Calculated properties

- Cs3KAuI2Cl (space group #6): SevenNet-l3i5 (machine-learned potential) average volume per atom 50.1 A^3/atom
- ZrAgGa2 (space group #123), -1.5% biaxial strain in the (001) plane: DFT (r2SCAN) average volume per atom 17.2 A^3/atom
- Nb2GaC (space group R3m): hybrid DFT (HSE06) average volume per atom 14.2 A^3/atom
- Sc3AgZn3Si2 (space group P-62m): r²SCAN+SOC average volume per atom 16.9 A^3/atom
- YAuCu (space group #107): DFT-PBEsol average volume per atom 18.7 A^3/atom
- CaIn4Zn2 (space group #139): HISS average volume per atom 23.6 A^3/atom
- BaIn4Bi2 (space group #12): DFT (r2SCAN) average volume per atom 32.0 A^3/atom
- MgHf4InC2 (space group #187): DFT-PBEsol average volume per atom 17.6 A^3/atom
- CaCdBi2S4Br2 (space group #12): DFT (r2SCAN) average volume per atom 26.5 A^3/atom
- In2Al2P3Sb (space group #160): DFT (r2SCAN) average volume per atom 25.2 A^3/atom
- VNi6Cd (space group P4/mmm): PET-OMat-S (machine-learned potential) average volume per atom 12.0 A^3/atom
- CaLa2SnO (space group #123): r²SCAN+rVV10 average volume per atom 24.6 A^3/atom